First-principles data

CuO (I4/m, tetragonal), 300 K by r²SCAN -> phonon frequency below which 50% of the heat is carried 66 cm^-1, phonon frequency below which 90% of the heat is carried 184 cm^-1
BaAu2SnS4 (I222, orthorhombic), 600 K by r2SCAN+rVV10 -> phonon frequency below which 50% of the heat is carried 27 cm^-1, phonon frequency below which 90% of the heat is carried 73 cm^-1
Cs2Au2TiTe4 (C222, orthorhombic), 300 K by r2SCAN+rVV10 -> phonon frequency below which 50% of the heat is carried 17 cm^-1, phonon frequency below which 90% of the heat is carried 35 cm^-1
MgZn3O4 (Pmn21), at 300 K by r²SCAN -> phonon frequency below which 50% of the heat is carried 68 cm^-1, phonon frequency below which 90% of the heat is carried 127 cm^-1
ordered Ba0.25Ca0.75Se (P4/mmm, tetragonal), 300 K by r2SCAN+rVV10 -> phonon frequency below which 50% of the heat is carried 47 cm^-1, phonon frequency below which 90% of the heat is carried 106 cm^-1
CdGe2O5 (P-1, triclinic), 600 K by r²SCAN -> phonon frequency below which 50% of the heat is carried 65 cm^-1, phonon frequency below which 90% of the heat is carried 350 cm^-1
SrFeP2O7 (P21/c, monoclinic), 300 K by r2SCAN+U -> phonon frequency below which 50% of the heat is carried 54 cm^-1, phonon frequency below which 90% of the heat is carried 143 cm^-1
LaInO3 (P63cm, hexagonal), 300 K by r²SCAN -> phonon frequency below which 50% of the heat is carried 46 cm^-1, phonon frequency below which 90% of the heat is carried 111 cm^-1
Sr3ZnPdO6 (R-3c, rhombohedral), 300 K by r²SCAN -> phonon frequency below which 50% of the heat is carried 58 cm^-1, phonon frequency below which 90% of the heat is carried 218 cm^-1
SrCuScS3 (Cmcm, orthorhombic), 600 K by r²SCAN -> phonon frequency below which 50% of the heat is carried 59 cm^-1, phonon frequency below which 90% of the heat is carried 191 cm^-1
NaP4N7 (C2/c, monoclinic), 300 K by r²SCAN -> phonon frequency below which 50% of the heat is carried 95 cm^-1, phonon frequency below which 90% of the heat is carried 307 cm^-1
Cu2AlBSe4 (I-4, tetragonal), 600 K by r²SCAN -> phonon frequency below which 50% of the heat is carried 37 cm^-1, phonon frequency below which 90% of the heat is carried 74 cm^-1
Cu2CdSnTe4 (I-42m), at 300 K by r2SCAN+rVV10 -> phonon frequency below which 50% of the heat is carried 27 cm^-1, phonon frequency below which 90% of the heat is carried 67 cm^-1
Ag2FeSnSe4 (Pmn21, orthorhombic), 300 K by r2SCAN+rVV10 -> phonon frequency below which 50% of the heat is carried 22 cm^-1, phonon frequency below which 90% of the heat is carried 78 cm^-1
Y6NiSi2S14 (P3, trigonal), 600 K by r²SCAN -> phonon frequency below which 50% of the heat is carried 44 cm^-1, phonon frequency below which 90% of the heat is carried 95 cm^-1
PbSnTe2 (R-3m, rhombohedral), 300 K by r2SCAN+rVV10 -> phonon frequency below which 50% of the heat is carried 41 cm^-1, phonon frequency below which 90% of the heat is carried 93 cm^-1
TaOI2 (C2/m, monoclinic), 300 K by r2SCAN+rVV10 -> phonon frequency below which 50% of the heat is carried 64 cm^-1, phonon frequency below which 90% of the heat is carried 191 cm^-1
InGeS3 (C2/m, monoclinic), 600 K by r2SCAN+rVV10 -> phonon frequency below which 50% of the heat is carried 54 cm^-1, phonon frequency below which 90% of the heat is carried 168 cm^-1
Y4OsBr4 (C2/c, monoclinic), 600 K by r2SCAN+rVV10 -> phonon frequency below which 50% of the heat is carried 33 cm^-1, phonon frequency below which 90% of the heat is carried 104 cm^-1
YAgHfS4 (Imma, orthorhombic), 300 K by r²SCAN -> phonon frequency below which 50% of the heat is carried 32 cm^-1, phonon frequency below which 90% of the heat is carried 111 cm^-1
SrMoN3 (P1, triclinic), 600 K by r²SCAN -> phonon frequency below which 50% of the heat is carried 62 cm^-1, phonon frequency below which 90% of the heat is carried 184 cm^-1
K2Li3FeO4 (P21/c, monoclinic), 300 K by r2SCAN+U -> phonon frequency below which 50% of the heat is carried 57 cm^-1, phonon frequency below which 90% of the heat is carried 137 cm^-1
Mn(CO3)2 (P21/c, monoclinic), 300 K by r2SCAN+U -> phonon frequency below which 50% of the heat is carried 81 cm^-1, phonon frequency below which 90% of the heat is carried 212 cm^-1
SrMnN2 (P21/c), at 600 K by r²SCAN -> phonon frequency below which 50% of the heat is carried 56 cm^-1, phonon frequency below which 90% of the heat is carried 224 cm^-1
Ta6S (P-1, triclinic), 600 K by r²SCAN -> phonon frequency below which 50% of the heat is carried 51 cm^-1, phonon frequency below which 90% of the heat is carried 134 cm^-1
Y3VO6 (R-3, rhombohedral), 600 K by r2SCAN+U -> phonon frequency below which 50% of the heat is carried 71 cm^-1, phonon frequency below which 90% of the heat is carried 201 cm^-1
PbGaO(BO3) (Pnma), at 300 K by r²SCAN -> phonon frequency below which 50% of the heat is carried 42 cm^-1, phonon frequency below which 90% of the heat is carried 223 cm^-1
herderite (CaBe(PO4)F), 300 K by r²SCAN -> phonon frequency below which 50% of the heat is carried 81 cm^-1, phonon frequency below which 90% of the heat is carried 278 cm^-1
Sr2CuO2Br2 (I4/mmm, tetragonal), 600 K by r2SCAN+rVV10 -> phonon frequency below which 50% of the heat is carried 67 cm^-1, phonon frequency below which 90% of the heat is carried 229 cm^-1
Nb2S9 (P-1, triclinic), 300 K by r2SCAN+rVV10 -> phonon frequency below which 50% of the heat is carried 38 cm^-1, phonon frequency below which 90% of the heat is carried 105 cm^-1
KLiTmF5 (P21/c, monoclinic), 300 K by r²SCAN -> phonon frequency below which 50% of the heat is carried 48 cm^-1, phonon frequency below which 90% of the heat is carried 140 cm^-1
Nb3SeBr7 (P3m1, trigonal), 300 K by r2SCAN+rVV10 -> phonon frequency below which 50% of the heat is carried 37 cm^-1, phonon frequency below which 90% of the heat is carried 76 cm^-1